With r2SCAN, we obtain for interstitial Mn (Mn_i) diffusion in β-Ga2O3 (#12) (path: the lowest for long-range travel along one line, charge +2) (remark: a rival form or path lies close; the supercell may bias an open shell's anisotropy; it may have changed its form; not checked against measurements) a migration energy at -2% biaxial strain in the (001) plane of 0.955 eV. Calculations on V_Zn-mediated Ca_Zn diffusion in wurtzite ZnO (#186) (path: the lowest for long-range travel within one plane, charge -2) with r2SCAN (remark: a rival form or path lies close; it may have changed its form; not checked against measurements) yield a migration energy at -2% biaxial strain in the (001) plane of 0.944 eV. Calculations on V_Hf-mediated Si_Hf diffusion in monoclinic HfO2 (#14) (path: the lowest for long-range travel along one line, charge -4) with r2SCAN (remark: a rival form or path lies close; it may have changed its form; not checked against measurements) yield a migration energy at -2% biaxial strain in the (001) plane of 4.452 eV. Calculations on interstitial N (N_i) diffusion in ordered Hf0.5Zr0.5O2 (#7) (an ordered alloy, path: the lowest for long-range travel along one line, charge -3) with r2SCAN (remark: a rival form or path lies close; it may have changed its form; not checked against measurements) yield a migration energy at -2% biaxial strain in the (001) plane of 1.028 eV. Calculations on interstitial Ge (Ge_i) diffusion in 4H-SiC (path: the lowest for long-range travel within one plane, charge 0) with r2SCAN (remark: a rival form or path lies close; it may have changed its form; not checked against measurements) yield a migration energy at -2% biaxial strain in the (001) plane of 1.287 eV. With r2SCAN, we obtain for interstitial As (As_i) diffusion in rutile GeO2 (path: the lowest for long-range travel along one line, charge +3) (remark: a rival form or path lies close; it may have changed its form; not checked against measurements) a migration energy at -2% biaxial strain in the (001) plane of 2.247 eV. Calculations on interstitial Li (Li_i) diffusion in monoclinic ZrO2 (#14) (path: the lowest for long-range travel within one plane, charge +1) with r2SCAN (remark: a rival form or path lies close; it may have changed its form; not checked against measurements) yield a migration energy at -2% biaxial strain in the (001) plane of 1.213 eV.